formula & symmetry & case & method & result \\
\hline
hexagonal ordered Hf0.25Zr0.75N & P-6m2 & neutral Hf-on-Zr antisite defect (Hf_Zr) (site 2 of 2), 32-atom cell, from the pure elements & PET-OMat-S (machine-learned potential) & formation energy -0.02 eV \\
rhombohedral PdAu2 & R-3m & - & DFT-r2SCAN & volume 16.6 Å³ per atom \\
Al2SiSe & I-42d & (110) surface, 4.0 Å film & HSE03 & E_vac − E_CBM 3.77 eV \\
rhombohedral Lu2Te3 & R-3 & neutral Te vacancy (V_Te), 30-atom cell & DFT-HSE06 & calculated widest band gap in the vicinity of the Fermi level 0.851 eV; calculated energy of the lowest unoccupied state relative to the highest occupied state 0.621 eV \\
Pd6AgZn2 & Fmmm & (001) surface, 12.0 Å film & DFT-r2SCAN & work function Φ 4.91 eV \\
monoclinic Ca2Ir2InSn3(010) surface & Cm & 8.7 Å film & PET-OMat-S (machine-learned potential) & surface formation energy 0.96 J m-2 \\
tetragonal Mg2CuGaSe4 & I-42m & Cl-for-Se substitution (Cl_Se), 1 in 20 & DFT-r2SCAN & total spin magnetic moment of the cell 1 μB; maximum site-projected spin moment 0.263 μB \\
monoclinic Fe5Ga(110) surface & C2/m & 10.4 Å film & DFT-r2SCAN & density of states within about 0.2 eV of the Fermi energy 0.504 states/eV per atom; spin polarization P close to the Fermi level -35.48 %; maximum site-projected spin moment 3.023 μB \\